crystal  case  functional  remark  log10 of the backward rate constant in s⁻¹ (300 °C, per site at unit coverages)
Rh(cyclo-CCHCHCHCH)(C2H4)2* → Rh(C2H4)2* + cyclo-CCHCHCHCH* on Rh(100)  -  harmonic transition-state theory on rev-vdW-DF2  this method missed its lab check on barriers; the saddle has no imaginary mode on a rigid slab  9.3
elementary step AlHI2* + * → AlI2* + H* on NiAl(100) with Al termination  -  harmonic transition-state theory on RPBE//rev-vdW-DF2  an adsorbate has partly split  10.1
reaction Ru(CH2CHCHCH2)(PhEt)* → Ru(CH2CHCHCH2)* + PhEt* on Ru(10-11)  PhEt: ethylbenzene  harmonic transition-state theory on optB88-vdW//rev-vdW-DF2  the same calculation in rev-vdW-DF2 missed its lab check on barriers  7.9